Computed values

## LiInO2 in I-42d
BLYP results
electron effective mass: 0.34 m_0

## BaSrMgB2S6 in Cm, under biaxial strain of -2% in the (100) plane
PBEsol results
strain energy per atom: 6.287 meV atom⁻¹
mean in-plane stress (negative in compression): -2.458 GPa

## Ba2SrCu3O6 in C2/m
r2SCAN results
DOS within ~0.4 eV of EF: 0.197 states/eV per atom
maximum zone-centre vibrational frequency of the computational cell: 460.6 1/cm
alloy formation enthalpy from the P4/mmm parent compounds SrCuO2 and BaCuO2: 12.03 meV atom⁻¹

## CaTlInBrCl3 in Cm
r2SCAN results
enthalpy of formation: -1.73 eV per atom

## PdP2 in C2/c, with the lattice vectors of NiP2
TPSS results
computed VBM–CBM gap: 0.38 eV
experiment: unstrained PdP2 (C2/c): band gap = 0.65 eV

## L21 TaFe2Ga
PBEsol+DMFT results
largest local d moment surviving at long times in the paramagnet: 0.106 μ_B
largest unscreened (instantaneous) d-shell local moment: 1.654 μ_B
quasiparticle mass enhancement: 1.392

## ordered Cd0.625Zn0.375Se0.5Te0.5 in R3m
r2SCAN results
V/N: 29.5 Å^3/atom

## GaAl3N3P in Amm2, -0.5% uniaxial strain along [010]
mBEEF results
remark: doubtful: so small a gap may close between the k-points
computed VBM–CBM gap: 0.07 eV

## Cu3AlS4 in I-42m
PET-MAD-S 1.6 (machine-learned potential) results
GH: 25.41 GPa
Hill Young's modulus EH: 69.37 GPa
elastic stiffness constant C11: 106.2 GPa
elastic stiffness constant C12: 76.28 GPa
elastic stiffness constant C13: 74.89 GPa
elastic stiffness constant C33: 107.4 GPa

## Cs2SiS3 in C2/m, -0.75% [010] uniaxial strain
r2SCAN results
V/N: 33.6 Å^3/atom

## LiCu2SbS4 in I-42m
r²SCAN-L results
computed VBM–CBM gap: 0.30 eV

## NaLiSe in F-43m
PET-OMAD-S+D3(BJ) (machine-learned potential) results
lowest zone-centre optic mode frequency (negative when imaginary): 217.8 1/cm

## HfTi3CN3 in Pm-3m
LDA results
V/N: 9.8 Å^3/atom

## Ta2Ti3C2N3 in P3m1
SevenNet-l3i5 (machine-learned potential) results
lowest zone-centre optic mode frequency (negative when imaginary): 52.60 1/cm

## Hf4ZnN2S in P-6m2
MACE-MPA-0 (machine-learned potential) results
elastic stiffness constant C44: 82.19 GPa
VRH Poisson's ratio: 0.285
polycrystalline longitudinal sound velocity: 4.644 km/s
polycrystalline shear wave velocity: 2.545 km/s
elastic-constant Debye temperature TD: 341.8 K

## Pt2CoAl in P4/mmm
optPBE-vdW results
enthalpy of formation: -0.55 eV per atom

## delafossite AgInO2, +2% [11-20] uniaxial strain
MACE-MPA-0 (machine-learned potential) results
lowest zone-centre optic mode frequency (negative when imaginary): 74.25 1/cm

## Pb5C4Ge in I-4m2, under biaxial strain of -0.5% in the (001) plane
r2SCAN results
lowest zone-centre optic mode frequency (negative when imaginary): 29.66 1/cm

## Sc2ZrSe4 in Cmmm
HSE06 results
computed VBM–CBM gap: 0.00 eV

## SrMgLaIn in P4mm
r2SCAN results
V/N: 33.2 Å^3/atom

## CuSi2P3 in Imm2
PBEsol results
GH: 55.69 GPa
Hill Young's modulus EH: 142.1 GPa
VRH Poisson's ratio: 0.275
polycrystalline longitudinal sound velocity: 7.349 km/s
polycrystalline shear wave velocity: 4.093 km/s
elastic-constant Debye temperature TD: 520.6 K

## ordered Hf0.25Zr0.5Ti0.25O2 in I-42m
r2SCAN results
V/N: 11.0 Å^3/atom

## MnFe3Ni2Ge2 in Fmmm
PET-OMat-S (machine-learned potential) results
remark: without LO-TO splitting
maximum zone-center phonon frequency (no LO-TO splitting): 295 1/cm

## LaAuSe2 in C2/m, -3% biaxial strain in the (001) plane
r2SCAN results
strain energy per atom: 9.531 meV atom⁻¹
mean in-plane stress (negative in compression): -1.684 GPa

## Pb3SnSeTe3 in P4/mmm
r2SCAN results
lowest zone-centre optic mode frequency (negative when imaginary): -52.08 1/cm

## ScPo in P63/mmc
PBEsol results
remark: doubtful: it relaxed to a cell whose proportions differ from the given one's by over 8%
lowest zone-centre optic mode frequency (negative when imaginary): 88.76 1/cm

## BaCoIn3 in Pm-3m, on the lattice of BaRuIn3
PBEsol results
DOS within ~0.2 eV of EF: 0.663 states/eV per atom
largest atomic spin magnetic moment: 0.000 μ_B
free-carrier plasma energy averaged over all directions: 2.093 eV
(ρλ)_avg over directions: 37.76 10⁻¹⁶ Ω m²

## Ba3In2O6 in I4/mmm, biaxially strained by +2% in the (110) plane, cell otherwise fixed
r2SCAN results
computed minimum direct band gap: 1.768 eV

## SiGe in R-3m, +3% biaxial strain in the (11-20) plane
r2SCAN results
strain energy per atom: 22.54 meV atom⁻¹
mean in-plane stress (negative in compression): 5.371 GPa

## CaAs2 in P21/m
LDA results
lowest zone-centre optic mode frequency (negative when imaginary): 72.95 1/cm

## LaCuNiP2 in I-4m2
PBEsol results
bulk modulus: 111 GPa

## V4Fe3W in Im-3m
OFR2 results
magnetic moment per atom: 0.22 Bohr magnetons per atom